Calculations on AuSnF3 (P3) with r2SCAN+rVV10 yield a ΔHf of -2.04 eV per atom.

With r²SCAN, we obtain for WRe2Fe8Be4Si (P4/mmm) a ΔHf of 0.03 eV per atom.

With r2SCAN+U, we obtain for TiIrF5 (Amm2) a ΔHf of -2.73 eV per atom.

With r²SCAN, we obtain for black dioptase (copper metasilicate) a ΔHf of -2.07 eV per atom.

Calculations on Tb3FeNi2C3 (Cccm) with r²SCAN yield a V/N of 15.4 A^3/atom.

With r²SCAN, we obtain for NaTi2Se3 (P63/mmc) a V/N of 20.7 A^3/atom.

Calculations on NiAl2O3(O2) (P21/c) with r2SCAN+U yield a V/N of 8.8 A^3/atom.

Calculations on Lu2RuO6 (I4/mmm) with r²SCAN (remark: the magnetic order is undecided) yield a magnetic moment of 0.00 μB per atom.

Calculations on GeSi2Te5 (C2/m) with r2SCAN+rVV10 yield a V/N of 32.2 A^3/atom.

With r2SCAN+rVV10, we obtain for BiRuO4 (C2/c) a magnetic moment of 0.00 μB per atom.

With r2SCAN+U, we obtain for MgNb2V2O8 (P21212) a theoretical direct gap Eg^dir of 0.46 eV.

With r²SCAN, we obtain for Ni2Pd3 (I4/mmm) a density ρ of 10.86 g/cm^3, an atomization energy per atom of 4.31 eV per atom and a DOS(EF) of 1.051 per eV per atom.